Compound; System; Functional; Remark; Most stable charge state for E_F at the valence band maximum of orthorhombic Hf0.5Zr0.5O2 [e]; Favoured charge state with the Fermi level at the conduction band edge of orthorhombic Hf0.5Zr0.5O2 [e]
Si_Hf near the o-Hf0.5Zr0.5O2(100)/a-SiO2 interface; 6.3 Å on the Hf0.5Zr0.5O2 (orthorhombic) side of interface 1, site bonded to 7 oxygen atoms; r2SCAN meta-GGA; "one site in one model; shallow levels aren't counted"; 2; -2